Formula	Case	Theory	Remark	Result
bare Pt(111)	one impact of a neutral 4 eV Xe atom, incident at 45° from the normal, on a line that passes 0.97 Å from Pt at the top and 1.34 Å from Pt at the top, slab at 0 K, depths below the host's highest atom, negative above it	r2SCAN molecular dynamics	one trajectory, not a mean	slab kinetic energy at 430.8 fs 0.57 eV
clean W(100)	one impact of a neutral 8 eV He atom, perpendicular impact on a slab at 0 K, lateral offsets of 0.53 Å from an uppermost W and 1.73 Å from W lying 1.5 Å below the top, depth positive below the highest host atom	r2SCAN molecular dynamics	one trajectory, not a mean	slab kinetic energy at 20.3 fs 0.43 eV; slab kinetic energy at 23.9 fs 0.42 eV; slab kinetic energy at 27.4 fs 0.41 eV; slab kinetic energy at 30.8 fs 0.39 eV; slab kinetic energy at 34.2 fs 0.36 eV; slab kinetic energy at 76.1 fs 0.13 eV